Computed values

Experimentally, Bi1 Rb3 (P63/mmc) has a = 6.42, c = 11.46 Å (Na3As type, phase stable below 503 K). When hexagonal Bi1 Rb3 [P6₃/mmc] is calculated with PBE, the cell parameter a is 6.537 Å and the c-axis length is 11.59 Å. When W2S3Se [Cm] is calculated with PBE+D3(BJ), the cell parameter a is 12.43 Å, the lattice parameter b is 3.189 Å, the c-axis length is 5.518 Å, the D_calc is 8.335 g/cm³, the mean NN distance is 2.427 Å and the conventional-cell β is 98.40 degrees. We ran r2SCAN on P_{Si} (site 8 of 10) in monoclinic Ge1 Si10 Sn1 [Cm] (3.33% P doping) and found that its cell parameter a is 14.47 Å, its lattice parameter b is 3.928 Å, its c-axis length is 9.317 Å, its doped-site bond distance d_avg, averaged over the 4 nearest neighbours is 2.354 Å and its volumetric strain based on volume per atom is -0.532 %. We ran PBE on Sn substituting for In (site 3 of 5) in In5GaP2As4 [Pm] (1 in 10) and found that its cell parameter a is 7.440 Å, its lattice parameter b is 4.284 Å, its c-axis length is 10.48 Å, its doped-site bond distance d_avg, averaged over the 4 nearest neighbours is 2.667 Å and its volumetric strain based on volume per atom is 1.112 %.